Compound & System & Functional & Remark & Al-C separation at the saddle point for the dissociating bond [Å] & TS imaginary mode frequency with a frozen slab (absolute value) [cm^-1] & net adsorbate charge at the transition state from Bader analysis [e] & ZPE difference between transition state and initial state [eV] \\
\hline
Al(C2H5)3* ⟶ Al(C2H5)2* + C2H5* on Al/Ni-terminated NiAl(110) with an acetylacetonate areal density of 2.4 per nm² & 1.64 nm² cell, acac: acetylacetonate & rev-vdW-DF2 & - & 2.95 & 107 & -0.22 & 0.01 \\
the reaction Al(C2H5)2Cl* → Al(C2H5)Cl* + C2H5* on Al-terminated Ni2Al3(10-11) & - & rev-vdW-DF2 & - & 2.62 & 63 & -1.31 & 0.01 \\
Al(CH3)3* → Al(CH3)2* + CH3* on the (111) face of Al3Sc, Al/Sc-terminated, with 3.0 Cp nm⁻² preadsorbed & periodic surface cell of 2.03 square nanometres & rev-vdW-DF2 & the surface itself rearranges; may include a further rebuilding of the surface & 2.35 & 44 & -0.83 & 0.02 \\
the reaction Al(acac)(CH3)* → Al(acac)* + CH3* on Ru(10-11) & acac: acetylacetonate & rev-vdW-DF2 & - & 2.66 & 133 & 0.24 & -0.03 \\
the reaction Al(CH3CH(CH2)CH3)3* → Al(CH3CH(CH2)CH3)2* + CH3CH(CH2)CH3* on Al-terminated RuAl(100) precovered with 1.9 (EtCp) per nm² & 1.61 nm² cell & rev-vdW-DF2 & counts from the reactant's rearranged layer; the top may be too high, as its layer is in a higher form than the reactant's; the search may have missed a lower arrangement of the layer & 2.38 & 364 & -0.08 & -0.02 \\
reaction Al(CH3)3* → Al(CH3)2* + CH3* on Al-terminated γ-TiAl(110) precovered with 17.5 Al per nm² & periodic surface cell of 1.37 square nanometres & rev-vdW-DF2 & - & 2.79 & 34 & -0.27 & -0.02 \\